DFT results

We ran r2SCAN+SOC on orthorhombic Cu6 S4 Se4 Sn1 W1 [Imm2] and found that its energy relative to the composition-weighted average of Cu6SnWSe8 and Cu6SnWS8 in their F-43m forms is 2.324 meV/atom.